Formula & Case & Theory & Remark & Transition level above valence band of β-Ga2O3 (+1/0) [eV] \\
\hline
V_O–NH complex near the a-SiO2/β-Ga2O3(-201) interface & site 1.0 Å deep in the β-Ga2O3 layer from interface 1 & HSE06 & one site in one model; the passivant doesn't stay bonded at the defect; this method missed its lab check & 1.37 \\